HSE06 gives the (100) surface of MnGa2Se4 (space group I-4) (ending in half a plane of Se over MnGa2, from the bulk band edges) an electron affinity of 4.33 eV.